| crystal | space group | system | functional | remark | result |
|---|---|---|---|---|---|
| rhombohedral BaCO3 | R32, no. 155 | - | WC | - | computed smallest valence-to-conduction band gap at the same k-point 4.297 eV |
| trigonal GaGeSb | P-3m1, no. 164 | - | r2SCAN | - | lowest optical phonon frequency at Γ (imaginary shown as negative) 44.34 cm⁻¹ |
| tetragonal LiIn2PS2 | I-4m2, no. 119 | - | vdW-DF-cx | - | effective mass of electrons 0.14 m0 |
| NaMgZnBO3Br2 | R3 | - | r2SCAN | without LO-TO splitting | ω_max(Γ) 1283 cm⁻¹ |
| tetragonal ordered Mo0.5W0.5S3 | P4cc, no. 103 | - | LDA | - | effective mass of electrons 0.38 m0 |
| orthorhombic Pb3CdTe3S | Pmmm, no. 47 | - | r2SCAN+rVV10+SOC | - | volume 30.5 Å³/atom |
| Y2MnCo2 | Immm | - | PBEsol+DMFT | - | largest long-lived d-shell local moment in the paramagnetic state 2.744 μB; maximum short-time (τ = 0) d-shell moment 3.123 μB |
| tetragonal Rb2MoCl4Br2 | I4/mmm, no. 139 | at the lattice parameters of Cs2MoCl4Br2 | r2SCAN | - | avg. NN distance r_NN 2.725 angstrom; avg. NN distance at the Rb site (12 neighbors) 3.748 angstrom |
| wurtzite MgSe | - | biaxially strained by -2.4% in the (10-10) plane | SOGGA11 | - | volume 26.7 Å³/atom |
| orthorhombic ordered In0.25Al0.75P0.25As0.75 | Pmm2, no. 25 | -1% [010] uniaxial strain | optB88-vdW | - | computed E_g 1.16 eV |
| KTlS | P3m1 | - | r2SCAN | - | volume 32.0 Å³/atom |
| hexagonal intermetallic ScNiAl | P63/mmc, no. 194 | - | WC | doubtful: it includes the strain energy of another functional's geometry | formation energy from the elements -0.58 eV atom⁻¹ |